DFT results

formula	system	functional	result
GeCl4 + AlI3 → GeCl3I + AlClI2 (gas-phase ligand exchange)	-	ωB97X-D3(BJ)	length of the first reactant's germanium–chlorine bond undergoing reaction 2.11 Å; Mayer bond index for the Ge-Cl bond that reacts in the first reactant 1.12; Hirshfeld charge of Ge in the first reactant 0.42 e; reacting Al-I bond distance in reactant 2 2.43 Å; Mayer bond order in reactant 2 of the Al–I bond involved in the reaction 1.29; Al Hirshfeld charge (reactant 2) 0.35 e
gaseous GeCl2(OH)⁻	singlet, anion of: dichloro(hydroxo)germanium	ωB97X-D3(BJ)	germanium–chlorine distance (centre to ligand) 2.335 Å; Ge–O distance 1.829 Å; bond angle ∠(Cl–Ge–Cl) 95 °; bond angle ∠(Cl–Ge–O) 96 °
the third transition state in the aqueous cleavage of the Ge-Cl bond of Ge(OH)3-Cl by HF	3 further explicit waters, etchant at 1 mol/L, associative path; at this point: Ge-Cl breaks and H transfer	B3LYP-D4/C-PCM	Ge–Cl_LG distance (LG: leaving group) 2.454 Å; magnitude of the imaginary wavenumber 447 cm^-1
saddle point for the gas-phase GeCl4 + SiH2Cl2 → GeCl3SiHCl2 + HCl silylation reaction	via the spin-singlet route	ωB97X-D3(BJ)	breaking Ge–Cl bond length 2.53 Å; MBO of the breaking Ge–Cl bond 0.53; breaking H–Si bond length 1.78 Å; MBO of the breaking H–Si bond 0.32; Ge-Si distance (forming bond) 2.70 Å; Mayer bond order of the forming Ge-Si bond 0.46
gaseous GeCl2I⁻	singlet, anion of: dichloroiodogermyl radical	ωB97X-D3(BJ)	germanium–chlorine distance (centre to ligand) 2.279 Å; Ge–I distance 2.665 Å; bond angle ∠(Cl–Ge–Cl) 97 °; bond angle ∠(Cl–Ge–I) 97 °
gaseous GeCl⁺	singlet, cation of: chlorogermylidyne radical	ωB97X-D3(BJ)	Ge–Cl distance 2.052 Å
gaseous GeClI⁺	doublet, cation of: chloroiodogermylene	ωB97X-D3(BJ)	Ge–Cl distance 2.071 Å; Ge–I distance 2.423 Å; bond angle ∠(Cl–Ge–I) 120 °
gaseous GeCl2(NH2Me)	-	PBE0-D3(BJ)	Ge-Cl internuclear separation (center-ligand) 2.250 Å; Ge-N internuclear separation (center-ligand) 2.154 Å; intrinsic atomic orbital charge on the central Ge 0.53 e; q(Ge) of the central atom from Bader analysis 1.12 e
gaseous GeCl3(OMe)⁺	doublet, cation of: trichloro(methoxy)germane	ωB97X-D3(BJ)	germanium–chlorine distance (centre to ligand) 2.068 Å; Ge–O distance 1.955 Å; θ_min(Cl–Ge–Cl) 116 °; largest Cl–Ge–Cl bond angle 118 °; minimum bond angle θ(Cl–Ge–O) 98 °; largest chlorine–germanium–oxygen bond angle 104 °
the first transition state in the aqueous cleavage of the Ge-Cl bond of Ge(OH)3-Cl by water	3 further explicit waters, in pure water, associative path; at this point: Ge-O forms	B3LYP-D4/C-PCM	Ge–Cl_LG distance (LG: leaving group) 2.204 Å; magnitude of the imaginary wavenumber 49 cm^-1; Ge-O distance (forming bond) 2.580 Å; angle of the bond being formed to the leaving-group bond 172 °
gaseous GeCl(NMe2)2	name: chlorobis(dimethylamido)germanium	ωB97X-D3(BJ)	Ge–Cl distance 2.201 Å; shortest central atom–ligand distance d(Ge–N) 1.835 Å; max. central atom-ligand distance d(Ge-N) 1.840 Å; minimum bond angle θ(Cl–Ge–N) 104 °; largest chlorine–germanium–nitrogen bond angle 110 °; bond angle ∠(N–Ge–N) 105 °
third transition state in the aqueous cleavage of the Ge-Cl bond of Ge(OH)3-Cl by OH⁻	3 further explicit waters, etchant at 1 mol/L, associative path; at this point: Ge-Cl breaks and 2 H transfers	B3LYP-D4/C-PCM	Ge–Cl_LG distance (LG: leaving group) 2.382 Å; magnitude of the imaginary wavenumber 927 cm^-1